Compound  Space group  Theory  Result
Fe9ZnGe2  I4/mmm  DFT-r2SCAN  ε2^inter(3 eV) 15; ε2^inter(5 eV) 7.3
Zr6Al2P  P-62m  DFT-r2SCAN  ε2^inter(3 eV) 12; ε2^inter(5 eV) 8.7
SrAg2Ga3  Cmcm  DFT-r2SCAN  ε2^inter(0.5 eV) 29; ε2^inter(0.75 eV) 30; ε2^inter(1 eV) 35; ε2^inter(1.25 eV) 53; ε2^inter(1.5 eV) 38; ε2^inter(2 eV) 30
BaAg2BiP  P4/nmm  r²SCAN+rVV10  ε2^inter(3 eV) 16; ε2^inter(5 eV) 6.2
Ni7GeSi2  I4/mmm  DFT-r2SCAN  ε2^inter(0.5 eV) 65; ε2^inter(0.75 eV) 48; ε2^inter(1 eV) 40; ε2^inter(1.25 eV) 37; ε2^inter(1.5 eV) 33; ε2^inter(2 eV) 17
LaNiSn2  Cmcm  DFT-r2SCAN  ε2^inter(3 eV) 14; ε2^inter(5 eV) 8.8
TiNi3Zn2  P4/mmm  DFT-r2SCAN  ε2^inter(3 eV) 13; ε2^inter(5 eV) 7.5
Nb4GaC2As  P-6m2  DFT-r2SCAN  ε2^inter(3 eV) 16; ε2^inter(5 eV) 9.8
HfTiIrPd  F-43m  DFT-r2SCAN  ε2^inter(3 eV) 5.8; ε2^inter(5 eV) 12
Ir2GaAl  P4/mmm  DFT-r2SCAN  ε2^inter(0.5 eV) 13; ε2^inter(0.75 eV) 29; ε2^inter(1 eV) 27; ε2^inter(1.25 eV) 21; ε2^inter(1.5 eV) 20; ε2^inter(2 eV) 15
YScNiPt  F-43m  DFT-r2SCAN  ε2^inter(3 eV) 8.3; ε2^inter(5 eV) 8.9
ZrTiPt6  P4/mmm  DFT-r2SCAN  ε2^inter(3 eV) 32; ε2^inter(5 eV) 9.1
Sr2GaGe  Amm2  DFT-r2SCAN  ε2^inter(3 eV) 12; ε2^inter(5 eV) 5.2
Sr2PtZn3Ge4  P-4m2  DFT-r2SCAN  ε2^inter(3 eV) 14; ε2^inter(5 eV) 7.6
Ca2NiCu3Sn4  P-4m2  DFT-r2SCAN  ε2^inter(0.5 eV) 63; ε2^inter(0.75 eV) 39; ε2^inter(1 eV) 20; ε2^inter(1.25 eV) 30; ε2^inter(1.5 eV) 18; ε2^inter(2 eV) 9.1
NiCu3Zn4  P4/mmm  DFT-r2SCAN  ε2^inter(0.5 eV) 56; ε2^inter(0.75 eV) 26; ε2^inter(1 eV) 15; ε2^inter(1.25 eV) 9.6; ε2^inter(1.5 eV) 6.8; ε2^inter(2 eV) 5.9
SrAu2Zn2In  P-3m1  DFT-r2SCAN  ε2^inter(3 eV) 8.5; ε2^inter(5 eV) 3.7
Na4Pb  I4/m  DFT-r2SCAN  ε2^inter(0.5 eV) 8.4; ε2^inter(0.75 eV) 14; ε2^inter(1 eV) 28; ε2^inter(1.25 eV) 27; ε2^inter(1.5 eV) 27; ε2^inter(2 eV) 11
HgInBr  P4/nmm  r²SCAN+rVV10  ε2^inter(3 eV) 11; ε2^inter(5 eV) 7.3
PdPtAg4  Pmmm  DFT-r2SCAN  ε2^inter(0.5 eV) 43; ε2^inter(0.75 eV) 30; ε2^inter(1 eV) 18; ε2^inter(1.25 eV) 16; ε2^inter(1.5 eV) 16; ε2^inter(2 eV) 15
Lu3Pd4  R-3  DFT-r2SCAN  ε2^inter(3 eV) 9.5; ε2^inter(5 eV) 7.1
Cu2AgAu6  C2/m  DFT-r2SCAN  ε2^inter(3 eV) 7.0; ε2^inter(5 eV) 4.6
Ca3MgCu3  Cmcm  DFT-r2SCAN  ε2^inter(0.5 eV) 89; ε2^inter(0.75 eV) 48; ε2^inter(1 eV) 32; ε2^inter(1.25 eV) 19; ε2^inter(1.5 eV) 13; ε2^inter(2 eV) 7.5
Mg3PtAg2  P4/mmm  DFT-r2SCAN  ε2^inter(3 eV) 5.1; ε2^inter(5 eV) 3.7